DFT results

RbKMoCl4Br2 [C2, No. 5] / HSE06 / volume 31.0 Å³/atom
ZrNb3N4 [P-6m2, No. 187] / r2SCAN / volume 11.0 Å³/atom
BaPtIn3 [I4mm, No. 107] / r2SCAN / volume 27.1 Å³/atom
Mn2Au4Pd3 [C2/m] / HSE03 (remark: not the ground state) / volume 16.4 Å³/atom
Ti6GeSi2 [P-62m] / PBEsol / volume 15.5 Å³/atom
Y2Pt6Si [R-3m, No. 166] / PBEsol / volume 17.2 Å³/atom
Cu2Ni3Sn2 [Cm, No. 8] / MACE-MPA-0 (machine-learned potential) / volume 15.6 Å³/atom
Cu2SiSe3 [Imm2, No. 44] / r2SCAN / volume 20.7 Å³/atom
Ca2CdSbBi [Cmc21] / r2SCAN / volume 30.5 Å³/atom
Sn2HgBi2 [P4/mbm, No. 127] / PBEsol / volume 29.2 Å³/atom
MgHg3S2Te2 [Cm, No. 8] / r2SCAN / volume 30.0 Å³/atom
TaNb2C3 [P4/nmm, No. 129] / PBEsol / volume 11.0 Å³/atom
MgLa3Al [Cmcm, No. 63] / PET-OMat-S (machine-learned potential) / volume 31.0 Å³/atom
Hf2Ni2Sn [P4_2/mnm, No. 136] / SevenNet-l3i5 (machine-learned potential) / volume 16.9 Å³/atom
Sr3SeTeS [C2/m, No. 12] / HSE06 / volume 31.9 Å³/atom
Mg2AgF5 [Cmcm] / PBEsol / volume 12.5 Å³/atom
IrPtGe2Si2 [C2/m] / PET-OMat-S (machine-learned potential) / volume 17.1 Å³/atom
FeCo2B [Pna2_1, No. 33] / r2SCAN / volume 9.5 Å³/atom
CdZn2Te3 [Cmc2_1, No. 36] / PBEsol / volume 29.8 Å³/atom
PdCuBr6 [C2/m] / r2SCAN+D3(BJ) / volume 26.9 Å³/atom
Mn3Fe8Si5 [Pm-3m, No. 221] / PBEsol / volume 10.4 Å³/atom
TaSnSe4 [C2/m] / r2SCAN+D3(BJ) / volume 24.9 Å³/atom
InBiSe2 [Cm, No. 8] / MACE-MPA-0 (machine-learned potential) / volume 30.6 Å³/atom
Ca3FeO [Pm-3m] / r2SCAN / volume 22.3 Å³/atom
Mo2Si3C5 [Imm2, No. 44] / PET-MAD-S 1.6 (machine-learned potential) / volume 11.3 Å³/atom
TaSn2S3Te2Se [Cm, No. 8] / rev-vdW-DF2 / volume 26.3 Å³/atom
Zn4RuO6 [R-3c, No. 167] / SevenNet-l3i5 (machine-learned potential) / volume 12.0 Å³/atom
V3Cr [Immm, No. 71] / r2SCAN / volume 12.7 Å³/atom
Y4O2I3Br [Cm, No. 8] / r2SCAN+D3(BJ) / volume 28.3 Å³/atom
VNb2TaO8 [Imm2, No. 44] / MACE-MPA-0 (machine-learned potential) (remark: not the ground state) / volume 12.1 Å³/atom
V4AuAsN2 [P-6m2, No. 187] / PBEsol / volume 11.7 Å³/atom
Ba3Sn2 [P43212] / r2SCAN / volume 40.1 Å³/atom